DFT results

crystal  symmetry  system  theory  remark  result  observed
HfTa5Nb6 (100)  Immm  -  r²SCAN  -  E_surf 2.28 J/m^2  -
rhombohedral ZnIn2S4  R3m  -  r²SCAN+rVV10  -  formation energy from the elements -0.76 eV per atom  -
natrotantite (Na2Ta4O11)  -  -  r²SCAN  -  bulk elastic modulus 166 GPa  -
B2 strontium monoxide  -  -  PBE0  -  electronic dielectric constant 3.88; frequency of the lowest Γ-point optical mode 121 1/cm; max. Gamma-point phonon frequency (incl. LO/TO splitting) 467 1/cm  SrO (NaCl type, Fm-3m): electronic permittivity = 3.31
Ba4Nb14O23  Cmmm  -  r²SCAN  -  bulk elastic modulus 181 GPa  -
AgZnGaTe3  C2221  (310) surface  r²SCAN  -  ionization potential 5.30 eV  -
Sb8S3  R-3m  -  r²SCAN+D4  -  crystallographic density Dx 5.76 g/cm³; energy above the convex hull of competing phases 62 meV per atom; N(EF) 0.05 per eV per atom  -
Sc3IrZn2 (041)  Cmmm  -  r²SCAN  -  E_surf 1.57 J/m^2  -
SmThN2  R-3m  -  r²SCAN  4f moments left out  magnetic moment per atom 0.00 μB/atom  -
silver tin diselenide  R-3m  -  r²SCAN+rVV10  -  cell volume per atom 22.7 Å³ per atom  -
Zr2GeTe (20-21)  P63/mmc  -  r²SCAN  -  E_surf 1.23 J/m^2  -
Nd3InC  Pm-3m  -  r²SCAN  -  formation energy from the elements -0.47 eV per atom  -
lanthanum indium oxide  P63cm  -  r²SCAN  -  crystallographic density Dx 6.39 g/cm³; energy above the convex hull of competing phases 25 meV per atom; cohesive energy 5.74 eV per atom  -
HgCd4S5  I-4m2  temperature: 300, mass of: Hg, mass: 112.4  Boltzmann equation in r²SCAN, with Hg's mass set to 112.4  -  off-diagonal share of the phonon thermal conductivity at 300 K from r2SCAN Boltzmann transport with one atomic species assigned a different mass 6.08 %; 4-phonon to total scattering rate ratio τ_4ph⁻¹/τ_tot⁻¹ for heat-carrying modes with one element's mass rescaled (phonon BTE, r2SCAN, 300 K) 39.8 %; phonon MFP at 50% κL accumulation at 300 K from the r2SCAN BTE with the atomic mass of one element modified 21.3 nm; κph,a (300 K, r2SCAN BTE, modified mass for one atomic species) 3.40 W m⁻¹ K⁻¹; r2SCAN lattice thermal conductivity κ_lat in the b direction at 300 K from the Boltzmann transport equation with one element's mass altered 3.40 W m⁻¹ K⁻¹; phonon thermal conductivity in the c direction at 300 K from the BTE with r2SCAN force constants and one element assigned a different mass 2.49 W m⁻¹ K⁻¹  -
TiVC2  R-3m  -  linear response in r²SCAN  -  electron-phonon interaction constant λ 0.57  -
ordered Zr0.75Ti0.25O2 (105)  I-42m  -  r²SCAN  -  E_surf 1.44 J/m^2  -
Zr4GeSb7  Pm  -  r²SCAN  -  elastic shear modulus 60 GPa; E 149 GPa  -
TiNiSi-type YPdAl  -  -  r²SCAN with the coupling to phonons  -  Sommerfeld coefficient γ (r2SCAN, SOC-corrected where applicable) 4.40 mJ/(mol K²)  -
IrAl2Si2  C2/m  -  GGA-PBEsol  -  magnetic moment per atom 0.00 μB/atom  -
ordered BiTe0.5Se2.5  Cmcm  -  r²SCAN+D4  -  crystallographic density Dx 5.76 g/cm³; energy above the convex hull of competing phases 131 meV per atom; N(EF) 0.05 per eV per atom  -
WO2F  C2/c  -  PBEsol+U, on the structure from r²SCAN+U, of the electrons alone, at long wavelengths  -  birefringence δ 0.930; index of refraction 2.365  -
SrTl2  P63/mmc  -  optB86b-vdW  -  crystallographic density Dx 8.79 g/cm³; energy above the convex hull of competing phases -10 meV per atom; N(EF) 0.26 per eV per atom  -
barium hypomanganate  R-3m  -  Boltzmann equation in r²SCAN  without scattering by spins  highest-to-lowest directional ratio of lattice thermal conductivity κl at 300 K obtained by solving the BTE with r2SCAN force constants 1.23; r2SCAN BTE phonon thermal conductivity κph in the direction of poorest heat conduction at 300 K 0.93 W m⁻¹ K⁻¹; average κL at 300 K (BTE, r2SCAN) 1.00 W m⁻¹ K⁻¹; r²SCAN κl,avg at T = 300 K and grain size d = 50 nm 0.9 W m⁻¹ K⁻¹  -
Y2SeCl2  R-3m  -  r²SCAN+D4  -  crystallographic density Dx 4.27 g/cm³; energy above the convex hull of competing phases 39 meV per atom; N(EF) 0.41 per eV per atom  -